DFT results

AuAl2 (Fm-3m), K on Al's site by DFT (r2SCAN) => K Bader charge 0.63 e, atomic magnetic moment of potassium 0 μB, defect relaxation volume 20.3 Å3, minimum K-Au distance 2.82 angstrom, minimum K-Al distance 3.14 angstrom
HfB2 (No. 191), K diffusing by the vacancy mechanism, on Hf's site, paired with a vacancy of Hf by DFT (r2SCAN) => Bader charge on K at the saddle point 0.45 e, transition-state potassium magnetic moment 0 μB, saddle-point relaxation volume 9.4 Å3, shortest K–Hf separation in the transition-state geometry 2.42 angstrom, shortest K–B separation in the transition-state geometry 2.53 angstrom
K_i in amorphous Cu50Zr50, relaxed from the largest voids, mean over sites by DFT (r2SCAN) (remark: a learned potential made the glass) => electrons lost by K at its resting site (Bader analysis) 0.50 e, K Bader volume at the local minimum 15.5 Å3, on-site magnetic moment of potassium in its relaxed configuration 0 μB, nearest-neighbor distance of K in the relaxed structure 2.81 angstrom